Calculated properties

## monoclinic NaBi$_{5}$Ta$_{4}$O$_{18}$ (1 1 $\bar{1}$) surface (Cm)
r2SCAN results
surface formation energy: 0.90 J m⁻²

## tetragonal Zr$_{3}$Rh (3 1 0) surface (I$\bar{4}$2m)
r2SCAN results
surface formation energy: 1.77 J m⁻²

## tetragonal La4310 (1 1 0) surface
r2SCAN results
surface formation energy: 1.22 J m⁻²

## orthorhombic C$_{3}$O$_{6}$N$_{8}$ (1 0 0) surface (P2$_{1}$2$_{1}$2)
r2SCAN+rVV10 results
surface formation energy: 0.17 J m⁻²

## tetragonal SmZnAsO (1 0 2) surface (P4/nmm)
r2SCAN results
surface formation energy: 0.75 J m⁻²

## β-pentalithium aluminate (1 0 1) surface
r2SCAN results
surface formation energy: 0.91 J m⁻²

## orthorhombic Cs$_{2}$IrOCl$_{5}$ (0 0 1) surface (Cmcm)
r2SCAN results
surface formation energy: 0.11 J m⁻²

## ZnInAsSe (R3m), (01-18) surface
r2SCAN results
surface formation energy: 0.47 J m⁻²

## MgBeTe2 (I-42d), (001) surface
r2SCAN results
surface formation energy: 0.56 J m⁻²

## hexagonal BaGa$_{2}$O$_{4}$ (barium gallate) (P6$_{3}$), (0001) surface
r2SCAN results
surface formation energy: 1.02 J m⁻²

## monoclinic SrLaMgTaO$_{6}$ (1 0 $\bar{1}$) surface (Pc)
r2SCAN+rVV10 results
surface formation energy: 1.65 J m⁻²

## tetragonal Sr$_{2}$NiTaO$_{6}$ (1 1 0) surface (I4/m)
r2SCAN results
surface formation energy: 1.32 J m⁻²

## hexagonal Ta$_{3}$N (30$\bar{3}$1) surface (P6$_{3}$22)
r2SCAN results
surface formation energy: 2.83 J m⁻²

## hexagonal ScBC (11$\bar{2}$4) surface (P6$_{3}$/mmc)
r2SCAN results
surface formation energy: 1.98 J m⁻²

## tetragonal ordered GaSb$_{0.5}$P$_{0.5}$ (1 0 2) surface (I$\bar{4}$2d)
r2SCAN+rVV10 results
surface formation energy: 0.82 J m⁻²

## trigonal Ni$_{4}$V$_{2}$O$_{9}$ (10$\bar{1}$2) surface (P$\bar{3}$c1)
r2SCAN+U results
surface formation energy: 1.24 J m⁻²

## tetragonal Zr$_{3}$Ru (0 0 1) surface (P4/mmm)
r2SCAN results
surface formation energy: 1.66 J m⁻²

## tetragonal RbPb$_{2}$Sn$_{2}$ (1 0 3) surface (I4/mmm)
r2SCAN+rVV10 results
surface formation energy: 0.38 J m⁻²

## orthorhombic Na$_{3}$Pd$_{2}$O$_{4}$ (1 1 0) surface (Cmcm)
r2SCAN results
surface formation energy: 0.47 J m⁻²

## cubic Tm$_{3}$Au$_{3}$Sb$_{4}$ (2 1 1) surface (I$\bar{4}$3d)
r2SCAN results
remark: may be polar
surface formation energy: 0.96 J m⁻²

## monoclinic GaCrO$_{3}$ (2 0 1) surface (C2/c)
r2SCAN+U results
surface formation energy: 1.38 J m⁻²

## Fe2P-type Pt$_{2}$Ge (10$\bar{1}$1) surface (P$\bar{6}$2m)
r2SCAN results
surface formation energy: 1.29 J m⁻²

## tetragonal Cu$_{2}$BeGeTe$_{4}$ (2 1 3) surface (I$\bar{4}$)
r2SCAN+rVV10 results
remark: may be polar
surface formation energy: 0.61 J m⁻²

## Sc3ZrCu2 (P4/mmm), (001) surface
r2SCAN results
surface formation energy: 1.50 J m⁻²

## orthorhombic Rb$_{2}$Cd$_{5}$As$_{4}$ (1 0 1) surface (Cmcm)
r2SCAN+rVV10 results
remark: perhaps lowered by a distortion
surface formation energy: 0.60 J m⁻²

## orthorhombic ZrNbB$_{2}$ (0 0 1) surface (Amm2)
r2SCAN results
surface formation energy: 2.27 J m⁻²

## hexagonal Mn$_{5}$Ga$_{3}$ (10$\bar{1}$0) surface (P6$_{3}$/mcm)
r2SCAN results
surface formation energy: 1.54 J m⁻²

## tetragonal W$_{5}$Ge$_{3}$ (1 1 4) surface (I4/mcm)
r2SCAN results
surface formation energy: 1.15 J m⁻²

## cubic ordered Ga$_{0.75}$Al$_{0.25}$P (1 0 0) surface (P$\bar{4}$3m)
r2SCAN+rVV10 results
surface formation energy: 1.38 J m⁻²

## TlYS2 (R-3m), (0001) surface
r2SCAN+rVV10 results
remark: may be polar
surface formation energy: 0.94 J m⁻²

## hexagonal Sc$_{3}$Pd$_{2}$In$_{3}$ (11$\bar{2}$1) surface (P$\bar{6}$2m)
r2SCAN results
surface formation energy: 1.18 J m⁻²

## Cu2MgSnTe4 (I-42m), (001) surface
r2SCAN results
surface formation energy: 0.28 J m⁻²